| formula | space group | case | method | relaxation volume in a 192-site supercell [Å^3] | nearest defect atom–Al distance [Å] | d(N–vac) [Å] |
|---|---|---|---|---|---|---|
| cubic ScAl2 | Fd-3m | pair made of interstitial N and the Al vacancy | r2SCAN | 3.1 | 1.85 | 2.88 |